First-principles data

Q: What does DFT (PBEsol) give for NiPtFeMn (space group P4mm, no. 99)?
A: The magnetization M is 1.81 Bohr magnetons per atom.

Q: What does DFT (PBEsol) give for NiCoHfSi<sub>2</sub> (space group I-4m2, no. 119)?
A: The cell parameter a is 3.688 Å, the c-axis length is 9.629 Å, the D<sub>calc</sub> is 8.935 g/cm^3 and the nearest-neighbor distance averaged over all atoms is 2.356 Å.

Task: estimate the DFT (PBE) result for AlSc<sub>3</sub>N<sub>4</sub> (space group Pm, no. 6).
Answer: conduction-band effective mass 0.60 m₀

Task: estimate the MACE-MPA-0 (machine-learned potential) result for In2GaAlSb4 (space group P3m1).
Answer: second-order elastic constant C<sub>44</sub> 18.89 GPa, polycrystalline Poisson's ratio ν (Hill average) 0.297, hardness (Vickers, empirical estimate) 3.148 GPa, v<sub>L</sub> (polycrystal) 3.749 km s⁻¹, transverse elastic wave velocity in the polycrystal 2.014 km s⁻¹ and Debye characteristic temperature from elastic data 209.1 K

Task: estimate the DFT (PBEsol) result for Ni6TlAlN2 (space group P4/mmm) (+2.25% biaxial strain in the (001) plane, other dimensions held).
Answer: nearest-neighbor distance averaged over all atoms 2.068 Å, smallest first-neighbour distance of aluminum 2.591 Å and longest Al bond length in the first coordination shell 2.735 Å

Q: What does DFT (PBEsol) give for Al<sub>2</sub>Ga (space group C2/c, no. 15) (at 4 GPa)?
A: The atomic volume is 15.9 Å^3/atom.

Task: estimate the PBE+D3(BJ) result for Te-I.
Answer: minimum optical phonon frequency ω<sub>min</sub> at the Γ point (imaginary modes negative) 81.02 cm^-1

Task: estimate the SevenNet-0 (machine-learned potential) result for ZrHfB<sub>2</sub> (space group P4/mmm, no. 123).
Answer: atomic volume 14.5 Å^3/atom

Q: What does PET-OMat-S (machine-learned potential) give for a free-standing 2D crystal of CdF<sub>2</sub> (remark: without LO-TO splitting)?
A: The highest optical phonon frequency at Γ is 294 cm^-1.

Q: What does DFT (PBEsol) give for YNa<sub>5</sub>Se<sub>2</sub>S<sub>2</sub> (space group P2<sub>1</sub>, no. 4)?
A: The ΔH<sub>f</sub> is -1.27 eV per atom.

Q: What does r2SCAN meta-GGA give for HfZrTiSiO8 (space group P2) (+2% biaxial strain in the (100) plane)?
A: The cell parameter a is 5.300 Å, the unit-cell parameter b is 5.525 Å, the c-axis length is 5.680 Å, the D<sub>calc</sub> is 5.406 g/cm^3, the nearest-neighbor distance averaged over all atoms is 1.889 Å and the smallest first-neighbour distance of oxygen is 1.802 Å.

Q: What does DFT-LDA give for a free-standing 2D crystal of PbCl<sub>2</sub>?
A: The direction-averaged hole mass m<sub>h</sub> (harmonic mean) is 1.862 m₀ and the average two-dimensional elastic modulus E<sub>2D</sub> is 15.40 N/m.

Q: What does CHGNet 0.3.0+D3(BJ) (machine-learned potential) give for ZnMg<sub>2</sub>CdTe<sub>4</sub> (space group P-42m, no. 111)?
A: The atomic volume is 32.1 Å^3/atom.

Q: What does DFT (PBE) give for Au<sub>7</sub>InO<sub>4</sub> (space group C2/m, no. 12) (+3% biaxial strain in the (100) plane, other dimensions held)?
A: The strain-induced change in total energy is 11.54 meV/atom and the average in-plane normal stress (+ tensile, − compressive) is 3.316 GPa.

Task: estimate the HSEsol result for a free-standing 2D crystal of SnZrSSe<sub>3</sub> (remark: doubtful: the gap is so narrow that the bands may be crossed or inverted).
Answer: calculated energy band gap 0.14 eV

Q: What does DFT (PBEsol) give for AlGa<sub>4</sub>P<sub>5</sub> (space group Cm, no. 8)?
A: The direction-averaged hole mass m<sub>h</sub> (harmonic mean) is 0.215 m₀.

Q: What does DFT-LDA give for Fe<sub>2</sub>BiScO<sub>6</sub> (space group R3, no. 146)?
A: The magnetization M is 0.00 Bohr magnetons per atom.

Task: estimate the DFT (PBE) result for Rb3Cl2Br (space group P-6m2) (remark: doubtful).
Answer: direction-averaged hole mass m<sub>h</sub> (harmonic mean) 2.721 m₀

Q: What does r2SCAN+rVV10 give for Sc<sub>2</sub>YLaO<sub>6</sub> (space group P-3m1, no. 164) (remark: doubtful: it includes the strain energy of another functional's geometry)?
A: The ΔH<sub>f</sub> is -3.86 eV per atom.

Q: What does r2SCAN meta-GGA give for V2S2O11 (space group C2/c)?
A: The largest local magnetic moment (spin contribution) is 0.000 μ_B.

Q: What does PET-OMat-S (machine-learned potential) give for Ru2O3 (space group R-3c)?
A: The minimum optical phonon frequency ω<sub>min</sub> at the Γ point (imaginary modes negative) is 182.6 cm^-1.

Task: estimate the DFT (PBEsol) result for Zn<sub>2</sub>HgSe<sub>3</sub> (space group Immm, no. 71) (at 2.5 GPa).
Answer: longest Se bond length in the first coordination shell 2.818 Å and volumetric change -2.969 %

Q: What does HSE06 hybrid DFT give for Al<sub>2</sub>PSb (space group R3m, no. 160) (+1.6% biaxial strain in the (0001) plane, other dimensions held)?
A: The calculated energy band gap is 1.01 eV.

Q: What does r2SCAN+rVV10 give for Cd5ZnS5Se (space group P2)?
A: The direction-averaged hole mass m<sub>h</sub> (harmonic mean) is 0.354 m₀.

Task: estimate the SevenNet-0+D3(BJ) (machine-learned potential) result for Cd<sub>4</sub>Zn<sub>2</sub>SeTe<sub>5</sub> (space group Pmm2, no. 25) (+2.4% biaxial strain in the (010) plane).
Answer: strain-induced change in total energy 6.405 meV/atom and average in-plane normal stress (+ tensile, − compressive) 1.353 GPa

Task: estimate the r2SCAN meta-GGA result for TiZrSiGe (space group Pmm2, no. 25).
Answer: density of states within about 0.2 eV of the Fermi energy 0.440 states/eV per atom and mean Fermi velocity ⟨v<sub>F</sub>⟩ 3.934 10⁵ m/s

Q: What does PBE+U give for Ta<sub>2</sub>AgNaO<sub>6</sub> (space group R3, no. 146) (remark: doubtful)?
A: The direction-averaged hole mass m<sub>h</sub> (harmonic mean) is 2.007 m₀.

Task: estimate the vdW-DF result for Pt2TlZn (space group P4/mmm).
Answer: density of states within about 0.2 eV of the Fermi energy 0.455 states/eV per atom and mean Fermi velocity ⟨v<sub>F</sub>⟩ 5.345 10⁵ m/s

Q: What does MEAM (force field) give for B2 AlNi (+3% shear strain between [110] and [001])?
A: The strain-induced change in total energy is 4.114 meV/atom and the shear component of the stress tensor is 3.703 GPa.

Task: estimate the rev-vdW-DF2 result for Mo<sub>3</sub>WSe<sub>4</sub>Te<sub>4</sub> (space group Pm, no. 6) (+2.25% biaxial strain in the (001) plane).
Answer: atomic volume 23.8 Å^3/atom

Q: What does MACE-MPA-0 (machine-learned potential) give for ScBiAu<sub>2</sub>O<sub>4</sub> (space group P-3m1, no. 164)?
A: The minimum optical phonon frequency ω<sub>min</sub> at the Γ point (imaginary modes negative) is 34.69 cm^-1.

Task: estimate the PBEsol+D3(BJ) result for CeB6 (space group Pm-3m) (+1% uniaxial strain along [111], other dimensions held) (remark: doubtful).
Answer: density of states within about 0.2 eV of the Fermi energy 0.701 states/eV per atom and spin polarization ratio near the Fermi energy 60.45 %